Computed values

TiN in #225, interstitial Au (Au_i) diffusion
functional: RPBE on r2SCAN geometries
remark: not checked against measurements
barrier to long-range 3D migration: 1.53 eV
transition-state solution energy of Au, highest saddle, vs. elemental bulk Au: 12.94 eV
energy cost of the true interstitial over the most stable form, where it replaces a host atom on its site: 1.22 eV
Em for the direct interstitial mechanism, solute never residing on a host site: 0.31 eV

amorphous SiO2 surface with 4.1 OH groups per nm², band of the umbrella of CH3 bonded to N (mixed with the antisymmetric deformation of CH3 bonded to Si; 2 modes per cell) at the reacting site before the step O-H* + O-SiMe2(NMe2)* → (O)2SiMe2* + HNMe2 (earlier: SiMe2(NMe2)2 binds at O-H and loses NMe2 as HNMe2), slab model with a cell area of 1.5 nm²
functional: DFT (PBEsol)
remark: not checked against measurements; one small patch, and a learned potential made the glass; rough, from few k-points
in-plane IR intensity per cell (x + y): 2.9 km/mol

HfO2(-111) (monoclinic, fluorinated, F coverage 18.3 nm⁻²), surface Hf atom (bonded to 4 O and 4 F; 2.4 Å below the adsorbate-free surface's top heavy atom) beside reacted AlMe3 (split into CH3Al (on F) and C2H6 (with no bond to the surface)), coverage 0.76 × 10¹⁴ cm⁻²
functional: r2SCAN+rVV10
remark: the surface is metastable, as it has a lower form; other products may be lower
minimum Hf–O bond length: 2.08 Å
largest bond length d(Hf–O): 2.21 Å
minimum Hf–F bond length: 2.18 Å
largest bond length d(Hf–F): 2.37 Å

amorphous indium gallium zinc oxide with an atomic ratio of In:Ga:Zn = 4:2:3, O atom (bonded to 2 In and 1 Ga at 1.83 to 2.14 Å), melt-quench model no. 5, without defects
functional: HSE06 on r2SCAN geometries
remark: such values missed their lab check; a learned potential made the glass
¹⁷O C_Q: 3.98 MHz

InGaZnO4 in #10, Ga-site Rh (RhGa), Ga and Zn ordered in rows, charge +1, spin 1/2, about Cs symmetry, nucleus: Ga with 4 O at 1.88 to 1.91 Å, 3.15 Å from the atom with the most spin
functional: hybrid DFT (HSE06)
spin density integrated over the atom's Voronoi cell: -0.001 electrons

bare Ru(0001), reaction Ru(EtCp)2 → Ru(EtCp)* + EtCp* (Ru(EtCp)2 = bis(ethylcyclopentadienyl)ruthenium), 1.01 nm² cell
functional: rev-vdW-DF2//r2SCAN+rVV10
remark: r2SCAN+rVV10 missed its lab check on barriers; a higher saddle may lie on the way; a structure isn't fully relaxed; crowded by its periodic images; the adsorbed molecule has a nearly broken bond
activation energy from the adsorbed state: 1.63 eV

amorphous Al2O3 with 7.2 F per nm², reaction F* + MoOCl4 → Cl* + MoOFCl3, 1.11 nm² cell, gas at 10 Pa
functional: transition-state theory on r2SCAN+rVV10
remark: this method missed its lab check on sticking probabilities; a lower path may exist; includes a rearrangement of the surface; one patch of a glass that a learned potential made; the slab has a lower form
log10 of the net turnover frequency in s⁻¹ at 150 °C, neglecting competing reactions: 0.2
log10 of the net turnover frequency in s⁻¹ at 250 °C, neglecting competing reactions: 0.5
log10 of the net turnover frequency in s⁻¹ at 350 °C, neglecting competing reactions: 0.2
log10 of the net turnover frequency in s⁻¹ at 450 °C, neglecting competing reactions: 0.0

gas-phase dissociative electron attachment e⁻ + ZrCpMe → ZrCp + CH3⁻
functional: B2GP-PLYP-D3(BJ)//ωB97X-D3(BJ)
remark: not checked against measurements; a ground state's spin is unsure
thermochemical reaction threshold ΔE(0 K): 3.20 eV

Si(100)-(2×1) passivated with one H per dimer atom (two per dimer), etch step (*O)(*Si)(*SiH)SiH + HCl(g) → (*O)(*Si)SiHCl + *SiH2 (HCl breaking the Si-Si dimer bond; O inserted in one of its back bonds), in-plane supercell area: 1.18 nm2
functional: ωB97M-V//r2SCAN+rVV10
remark: not checked against measurements
adsorption energy before reaction (negative if bound): -0.29 eV
reaction energy from the separated reactants to the product: -1.38 eV

C54-TiSi2, a < b < c
functional: r2SCAN + spin-orbit coupling
remark: not checked against measurements
combined area of the spin-up and spin-down Fermi surfaces: 25.2 Å⁻²
average carrier speed at the Fermi level: 7.02 ×10⁵ m/s
DOS at EF: 0.354 states/(eV atom)

HCl/β-Si3N4(10-10) (3.0 molecules nm⁻² adsorbed on the clean surface), reaction HCl(g) → HCl(surface, split or whole), in-plane supercell area: 1.32 nm2
functional: HSE06//r2SCAN+rVV10
remark: not checked against measurements; a rebuilt layer, which a real surface needn't reach
coverage-averaged reaction energy, 0 → this coverage: -4.12 eV
mean energy of reaction for raising the coverage from 2.3 per nm² to this value: -3.69 eV

Rh5 cluster on Cu(100), unreacted adsorbed state
functional: DFT (PBEsol)
remark: the same calculation in r2SCAN+rVV10 missed its lab check
energy of the heaped or upright form less the flat-lying form: 0.56 eV

amorphous In2O3, melt-quench model no. 4, without defects
functional: HSE06 ΔSCF on r2SCAN geometries
remark: such values missed their lab check; a learned potential made the glass
Δ[EB(O 1s) − EB(In 3d)] (mean binding energies, relative to crystalline In2O3): -0.10 eV

AlH(CH3)2Br(ads) → Al(CH3)2Br(ads) + H(ads) on Al-terminated γ-TiAl(110)
functional: RPBE//rev-vdW-DF2
remark: this method puts whole depositions too far uphill; a bond is so stretched that an adsorbate may be little more than its pieces
reaction energy for separately adsorbed reactants and products: -0.56 eV

F on O's site in amorphous In-Ga oxide (In:Ga = 1:2), at an O site originally bonded to Ga at 1.87 Å, Ga at 1.88 Å, Ga at 2.04 Å
functional: DFT (r2SCAN)
remark: a learned potential made the glass; not checked against measurements; one site in one model
energy of reaction of ½F2 with the oxygen vacancy of charge 0 to give a filled site of charge +1 (Fermi level at the bottom of the conduction band, negative if energetically favourable): -4.93 eV
energy of reaction of ½F2 with the oxygen vacancy of charge +2 to give a filled site of charge +1 (Fermi level at the bottom of the conduction band, negative if energetically favourable): -4.31 eV

the gas-phase protolysis Ru(CH3)Cp(CO)2 + CH3OH → Ru(CH3O)Cp(CO)2 + CH4
functional: ωB97X-D3(BJ)
S(products) − S(reactants) at 298 K and 1 bar: -27.4 J/(mol K)
ZPE contribution to the enthalpy of reaction: -5.6 kJ/mol

CH3Cl adsorbed on Si-terminated ZrSi2(021) (axes c < a < b)
functional: detailed balance with unit sticking on r2SCAN+rVV10//rev-vdW-DF2
remark: the same calculation in rev-vdW-DF2 missed its lab check on binding energies
lg(k_des/s⁻¹) at T = 200 °C: 10.8
lg(k_des/s⁻¹) at T = 300 °C: 11.5
lg(k_des/s⁻¹) at T = 400 °C: 12.0

H + Sb system (two neutral atoms in free space), energetically lowest electronic state obtained
functional: scalar-relativistic r2SCAN
E(next) − E(lowest) for the electron configurations found at R = 0.05 Å: 0.17 eV
E(next) − E(lowest) for the electron configurations found at R = 0.07 Å: 0.21 eV
E(next) − E(lowest) for the electron configurations found at R = 0.1 Å: 0.32 eV
E(next) − E(lowest) for the electron configurations found at R = 0.125 Å: 0.37 eV
E(next) − E(lowest) for the electron configurations found at R = 0.15 Å: 0.37 eV
E(next) − E(lowest) for the electron configurations found at R = 0.2 Å: 0.44 eV

CsCl-type NiAl(110)–O–CsCl-type NiAl(110) junction with 15.5 O atoms per nm², written bottom/top, parallel close-packed rows
functional: RPBE
remark: the same calculation in r2SCAN missed its lab check; an idealized interface; the parted faces rebuild; a lower structure may exist
work of separation W_sep at the weakest plane: 1.51 J/m^2

polar orthorhombic (Pca21) HfO2 with Sr on 6.25% of the cation sites and compensating vacancies on 3.12% of the O sites, one Hf30Sr2O62 quasi-random supercell as a single-domain (111) film, equibiaxial strain of -2%, Voigt axes set with 1 on the long axis and 3 on the polarization vector counted from the fluorite structure
functional: r2SCAN+rVV10
remark: not checked against measurements
C11: 400 GPa
C22: 373 GPa
C33: 371 GPa
C23: 125 GPa
C13: 135 GPa
C12: 165 GPa

amorphous indium gallium zinc oxide with an atomic ratio of In:Ga:Zn = 3:2:1, Ga atom (bonded to 4 O; 3.03 Å from the defect) at an O vacancy (charge 0; the missing O was bonded to 2 In and 1 Ga; nearest metals In at 1.8 Å, In at 2.3 Å, Ga at 2.6 Å, Ga at 3.0 Å and Ga at 3.3 Å)
functional: DFT (r2SCAN)
remark: not checked against measurements; a learned potential made the glass; it may ionize in a larger cell; with the core hole its sign may differ
Ga 1s binding energy shift without final-state effects, relative to the Ga average in the defect-free film: 0.02 eV
initial-state chemical shift of the Ga 1s XPS binding energy from the same atom's defect-free value: 0.05 eV

interstitial H near the interface of amorphous HfO2 on amorphous InGaZn4O7, 3.4 Å into the amorphous InGaZn4O7 from interface 1, bonded to 1 O at charge +1, bonded to 2 Zn at charge -1
functional: hybrid DFT (HSE06)
remark: one site in one model; one charge is only metastable; a charge may be bound only by the small cell; this method missed its lab check; includes rebonding
total mass-weighted displacement, +1/0: 14.4 amu^½ Å

anatase TiO2 co-doped with 2 In and 1 Mo on Ti sites per 8 formula units, lowest-energy configuration found, zero stress, space group P1, axes of the ideal anatase cell with a ≤ b
functional: PBEsol on r2SCAN+rVV10 geometries
remark: this method missed its lab check
optical dielectric constant along the a axis: 5.87
ε∞ (E ∥ b): 6.11
high-frequency dielectric constant along c: 5.66

4H-SiC, Si-site Re (ReSi), Wyckoff 2b site, 4-fold coordinated by C, mean neighbour distance 1.89 Å
functional: r2SCAN with HSE06 band edges
q_min (lowest stable charge state): -1 e

O vacancy with added H near the amorphous Al2O3/amorphous InGaZnO4 interface, distance from interface 2 into the amorphous Al2O3: 5.1 Å
functional: DFT (r2SCAN)
remark: one site in one model; includes a wider rearrangement of the stack; a lower structure may be missing; the passivant doesn't stay bonded at the defect; its depth differs with its charge; not checked against measurements
binding energy versus interstitial H 5.2 Å into amorphous Al2O3, positive if bound, p-type limit with EF at the a-InGaZnO4 VBM: -0.10 eV
energy to release H to an interstitial site 5.2 Å into amorphous Al2O3, Fermi level at mid-gap of amorphous InGaZnO4: -0.10 eV
EB, positive when bound, relative to interstitial H 5.2 Å deep in amorphous Al2O3, EF = E_CBM of amorphous InGaZnO4: -0.10 eV

SiH3Cl on Co/Si-terminated CoSi(100)
functional: optB88-vdW//rev-vdW-DF2
remark: the same calculation in rev-vdW-DF2 missed its lab check on binding energies
Gibbs free energy change on adsorption (harmonic) at 200 °C and 10 Pa: -0.25 eV
Gibbs free energy change on adsorption (harmonic) at 300 °C and 10 Pa: 0.00 eV
Gibbs free energy change on adsorption (harmonic) at 400 °C and 10 Pa: 0.24 eV

gas-phase reaction ZnI2 + H2O → ZnI(OH) + HI
functional: transition-state theory on PBE0-D3(BJ)//ωB97M-V
remark: not checked against measurements; the saddle lies below the separated products; the barrier from the reactants' complex may be much higher
log10 of the pseudo-first-order rate constant in s⁻¹ at 100 Pa of co-reactant and 200 °C: -5.5
log10 of the pseudo-first-order rate constant in s⁻¹ at 100 Pa of co-reactant and 300 °C: -3.8
log10 of the pseudo-first-order rate constant in s⁻¹ at 100 Pa of co-reactant and 400 °C: -2.6